{"formula": "Mg4Ta3TiN8", "sg": "R-3m", "xc": "HSE12s", "density of electronic states g(E) within roughly 0.4 eV on either side of the Fermi level [states/eV per atom]": 0.219}
{"formula": "HNiOF", "sg": "R3m", "case": "Bi substitutional on Ni, 1 in 7", "xc": "DFT-HSE06", "calculated width of the largest electronic gap close to EF [eV]": 4.434, "calculated E_LUMO − E_HOMO [eV]": 0.531, "total spin moment per cell [μB]": 11, "maximum site-projected spin moment [μB]": 1.699}
{"formula": "RbLi2BiCl6", "sg": "R-3", "xc": "DFT-HSE06", "unit-cell edge length a [Å]": 6.671, "cell length c [Å]": 23.74, "mass density [g/cc]": 2.837, "avg. NN distance rNN [Å]": 2.637, "shortest interatomic contact [Å]": 2.541}
{"formula": "ZrNbSi", "sg": "Pnma", "xc": "PET-OMAD-S (machine-learned potential)", "minimum optical phonon frequency ω_min at the Γ point (imaginary modes negative) [cm⁻¹]": 105.3}
{"formula": "scheelite-type ScVO4", "case": "Hf substitutional on vanadium, 1 in 10", "xc": "PBEsol+U", "total spin moment per cell [μB]": 0.993, "maximum site-projected spin moment [μB]": 0.092}
{"formula": "VPt4Pd2", "sg": "C2/m", "case": "(110) surface, 7.0 Å film", "xc": "DFT-PBEsol", "E_vac − EF [eV]": 5.16}
{"formula": "β-MoGe2", "case": "Sr substitutional on Mo, 1 in 9", "xc": "DFT-r2SCAN", "density of electronic states g(E) within roughly 0.4 eV on either side of the Fermi level [states/eV per atom]": 0.268}
{"formula": "TiBiAl2O6", "sg": "R3", "case": "neutral vacancy on the O sublattice (site 2 of 2), 40-atom cell, from the pure elements", "xc": "DFT-r2SCAN", "remark": "doubtful: the run may have ended in a false, metastable or unconverged electronic or spin state", "formation energy [eV]": 4.96}
{"formula": "BaPtGe", "sg": "P213", "case": "(001) surface, 6.7 Å film", "xc": "DFT-PBEsol", "E_vac − EF [eV]": 2.54}
{"formula": "SrCuP(11-20)", "sg": "P-6m2", "case": "10.1 Å film", "xc": "DFT-PBEsol", "specific surface energy [J m-2]": 1.05}
{"formula": "Ru2NiCu", "sg": "P2/m", "case": "neutral vacancy on the Cu sublattice, 32-atom cell, from the pure elements", "xc": "DFT-HSE06", "remark": "doubtful: it includes the strain energy of another functional's geometry", "formation energy [eV]": 1.65}
{"formula": "ordered Cs0.5K0.5CdP", "sg": "P-3m1", "xc": "DFT-PBEsol", "effective mass of electrons [m_e]": 0.05}